r2SCAN on HSE06 geometries run on 4H-silicon carbide, B–Cl defect pair (B_Si–Cl_C), 4H polytype, charge -1, spin 1/2, on the hexagonal site of C and the quasi-cubic site of Si, about C1 symmetry, nucleus: Si with 4 C at 1.88 to 1.89 Å, 2.68 Å from the atom with the most spin finished: local spin population from Voronoi analysis = 0.058 electrons
HSE06 run on monoclinic hafnia [P21/c], La–Nb defect pair (La_Hf–Nb_Hf), charge +1, spin 1/2, about C1 symmetry, nucleus: Hf with 7 O at 2.03 to 2.28 Å, 2.21 Å from the atom with the most spin finished: local spin population from Voronoi analysis = 0.004 electrons, N_p↑ − N_p↓ in the atom's PAW sphere = 0.001 electrons, d-orbital spin population in the atom's PAW sphere = 0.002 electrons